r2SCAN+rVV10 run on Rb2LiAlAs2 (Ibam) finished: average volume per atom = 26.3 A^3/atom
r2SCAN+U run on SrFeO2Cl (C2/m) finished: enthalpy of formation = -2.37 eV per atom
r²SCAN run on CrSi4P4 (P1) finished: net magnetic moment μ = 0.22 μB per atom
r2SCAN+U run on RbCeTa2O7 (P4/mmm) finished: net magnetic moment μ = 0.00 μB per atom
r²SCAN run on Sr2AgSn5 (I4mm) finished: intensity reflection coefficient at 450 nm = 66 %, intensity reflection coefficient at 550 nm = 65 %, intensity reflection coefficient at 633 nm = 63 %, intensity reflection coefficient at 650 nm = 64 %
r2SCAN+rVV10 run on C10H8Cl2N2S2Sn (C2/c) finished: energy separation ΔE to the next valence band = 0.00 eV
r²SCAN run on NiPd (Cmcm) finished: number of electrons in occupied 3d states per Ni atom = 8.7, normalized first moment of the occupied Ni 3d projected density of states about EF = -1.97 eV, number of electrons in occupied 4d states per Pd atom = 9.3, normalized first moment of the occupied Pd 4d projected density of states about EF = -3.04 eV
r²SCAN run on WFe3 (P4/mmm) finished: density of states at the Fermi level = 0.52 per eV per atom